Calculated properties

transition-state theory on optB88-vdW//r2SCAN+rVV10 run on bare TiN(100) surface, SiH3(NSi2H6) adsorbed on a full inhibitor layer of butanethiol (bound by BuSH → C4H9S* + ½ H2; 5.6 per nm²), 1.78 nm² surface unit cell, gas-phase pressure of 10 Pa (remark: not checked against measurements; the reference layer relaxed to a lower form; with estimated vibrations) finished: log10 of the equilibrium fractional coverage by the intact molecule at 250 °C, ignoring reactions = -8.4
rev-vdW-DF2//r2SCAN+rVV10 run on amorphous HfO2 with 6.7 OH per nm², reaction O-H* + HfCp(OMe)3 → O-Hf(C5H5)(OMe)2* + MeOH (HfCp(OMe)3 = (cyclopentadienyl)trimethoxohafnium) at a full inhibitor layer of acetic acid (bound by AcOH + OH* → C2H3O2* + H2O; 6.7 per nm²), less one molecule per cell,, 1.19 nm² cell (remark: not checked against measurements; one patch of a glass that a learned potential made; other bonds change too) finished: reaction energy to the fully separated products, referenced to the separated reactants = 0.22 eV
r2SCAN+rVV10 run on clean tungsten (110) surface, reaction Si(OH)(OtBu)3 → Si(OtBu)3* + OH* (Si(OH)(OtBu)3 = tris(tert-butoxy)(hydroxy)silane) at a full inhibitor layer of (dimethylamino)trimethylsilane (bound by SiMe3(NMe2) → SiC5H14N* + ½ H2; 2.0 per nm²), 1.48 nm² surface unit cell (remark: an unconfirmed saddle; its electronic state is in doubt) finished: net Bader charge of the reacting W atom at the TS = 0.29 e, net Bader charge of the reacting Si atom at the TS = 2.65 e, net Bader charge of the reacting O atom at the TS = -1.20 e
r2SCAN+rVV10 run on amorphous SiO2 with 4.1 OH per nm², reaction O-H* + RuCpEt(CO)2 → O-RuEt(CO)2* + CpH (RuCpEt(CO)2 = dicarbonyl(cyclopentadienyl)(ethyl)ruthenium) at a full inhibitor layer of bis(dimethylamino)dimethylsilane (bound by SiMe2(NMe2)2 + H* → SiC4H12N* + C2H7N; 2.1 per nm²), 1.45 nm² cell (remark: not checked against measurements; one patch of a glass that a learned potential made; the slab has a lower form) finished: reaction energy before product desorption, relative to the separated reactants = 1.52 eV